DFT results

crystal; space group; theory; number of electrons in occupied 3d states per Sc atom; occupied Sc 3d band center relative to the Fermi level [eV]; number of electrons in occupied 5d states per Au atom; occupied Au 5d band center relative to the Fermi level [eV]
CaScAu2; P4/mmm; r2SCAN; 1.9; -1.98; 9.7; -4.89